Q: What does r2SCAN+SOC give for the MoN<sub>2</sub>(11-20) surface (P-6m2) (t<sub>film</sub> = 11.5 Å)?
A: The E<sub>vac</sub> − E<sub>F</sub> is 3.24 eV.

Task: estimate the r²SCAN result for the V<sub>5</sub>Si(010) surface (Cmmm) (t<sub>film</sub> = 6.1 Å).
Answer: E<sub>vac</sub> − E<sub>F</sub> 5.16 eV

Task: estimate the vdW-DF3-opt2 result for Hf-site In (next to 6 S) in a sheet of SnHf<sub>2</sub>S<sub>5</sub>Se (on 1 of 6 sublattice sites).
Answer: E<sub>vac</sub> − E<sub>F</sub> 6.64 eV

Task: estimate the HISS result for the (001) surface of Nb2Sn3 (Cmce) (14.2 Å film).
Answer: E<sub>vac</sub> − E<sub>F</sub> 4.35 eV